Computed values

## IrPTe (P213, No. 198)
DFT-LDA results
mean electron mass: 0.64 electron masses

## BaSrSi (F-43m)
r2SCAN meta-GGA results
mean electron mass: 1.15 electron masses

## ZrTi2Sn2S10 (C2/m), sheet, 2 layers
r2SCAN+D3(BJ) results
mean electron mass: 0.53 electron masses

## InMnF3 (C2/m, No. 12)
LDA+U results
remark: not the ground state
mean electron mass: 0.78 electron masses

## VSeSH (Pm, No. 6)
r2SCAN+rVV10 results
remark: doubtful
mean electron mass: 0.89 electron masses

## ordered Ca2Al1.5Ga0.5O5 (Cm, No. 8)
DFT (PBEsol) results
mean electron mass: 0.44 electron masses

## MgCdZnS3 (Imm2, No. 44)
LDA+U results
mean electron mass: 0.18 electron masses

## Cd6S5Se (C222, No. 21)
DFT (PBEsol) results
mean electron mass: 0.10 electron masses

## V2MnBr6 (C2/m, No. 12)
HSE06 hybrid DFT results
remark: not the ground state; doubtful
mean electron mass: 1.13 electron masses

## SrCuNiF6 (C2, No. 5)
r2SCAN meta-GGA results
remark: doubtful
mean electron mass: 9.23 electron masses

## LaAlF6 (Fm-3m, No. 225)
HISS results
mean electron mass: 0.64 electron masses

## ordered Mg0.5Zn0.5S (Cm, No. 8)
DFT (PBEsol) results
mean electron mass: 0.21 electron masses

## titanium trisulphide (Cmcm, No. 63)
HSE06+D3 results
mean electron mass: 0.72 electron masses

## ordered La2S0.5Se2.5 (Immm, No. 71)
DFT (PBEsol) results
mean electron mass: 0.44 electron masses

## Y3In3SeS5 (Cm, No. 8)
DFT-LDA results
remark: doubtful
mean electron mass: 0.37 electron masses

## V2CdBr6 (C2/m)
r2SCAN+D3(BJ) results
mean electron mass: 0.45 electron masses

## ZnAlNO (Pca21, No. 29)
r2SCAN meta-GGA results
mean electron mass: 0.30 electron masses

## SrZnOTe (P63mc)
HISS results
mean electron mass: 0.23 electron masses

## ordered PbS0.5Se0.25Te0.25 (R-3m, No. 166)
HSE12 results
remark: doubtful
mean electron mass: 0.16 electron masses

## AlPSiS (P3m1, No. 156), ultrathin sheet, 1 layer
HLE16 results
mean electron mass: 0.40 electron masses

## ordered In0.5Ga0.5BAs2 (P1, No. 1)
r2SCAN meta-GGA results
mean electron mass: 0.21 electron masses

## In3Ga2ScN6 (Pmm2)
DFT (PBEsol) results
mean electron mass: 0.14 electron masses

## AuInO2 (R-3m, No. 166)
HSE06 hybrid DFT results
mean electron mass: 0.41 electron masses

## SnBiSbTe4 (P2/m, No. 10)
HSE06 hybrid DFT results
mean electron mass: 0.13 electron masses

## ordered GaSe0.5S0.5 (R3m, No. 160)
r2SCAN+D3(BJ) results
mean electron mass: 0.40 electron masses

## Ga4Al2PAs5 (R3, No. 146)
DFT (PBEsol) results
mean electron mass: 0.08 electron masses

## Sc4C3 (I-43d)
AM05 results
remark: doubtful: the gap is so narrow that the bands may be inverted
mean electron mass: 0.11 electron masses

## Ti2SnO6 (P-31m, No. 162)
WC results
mean electron mass: 0.77 electron masses

## kesterite CZSiS
r2SCAN meta-GGA results
mean electron mass: 0.25 electron masses

## BaAu2SnS4 (I222, No. 23)
mBJ results
mean electron mass: 0.63 electron masses

## FeWO4Cl (P4/nmm, No. 129), ultrathin sheet, 1 layer
r2SCAN meta-GGA results
remark: not the ground state
mean electron mass: 1.39 electron masses

## ordered Cd0.6Hg0.4S0.8Te0.2 (Imm2, No. 44)
r2SCAN meta-GGA results
remark: doubtful: the gap is so narrow that the bands may be inverted
mean electron mass: 0.06 electron masses